LDA gives Cd<sub>2</sub>BeZnS<sub>3</sub>Se (Pm, #6) (remark: doubtful: it includes the strain energy of another functional's geometry) a mixing enthalpy with respect to Amm2 Cd<sub>2</sub>Zn<sub>2</sub>S<sub>3</sub>Se and Amm2 Cd<sub>2</sub>Be<sub>2</sub>S<sub>3</sub>Se of 11.68 meV atom⁻¹.